DFT results

1. BaCu4TiO(PO4)4 [P4212]: r2SCAN+U Ba 5p orbital occupancy per atom 6.0, barycentre of the filled part of the Ba 5p band referenced to the valence band edge Ev -10.09 eV, Cu 3d orbital occupancy per atom 9.2, barycentre of the filled part of the Cu 3d band referenced to the valence band edge Ev -3.17 eV, Ti 3d orbital occupancy per atom 2.0, barycentre of the filled part of the Ti 3d band referenced to the valence band edge Ev -2.96 eV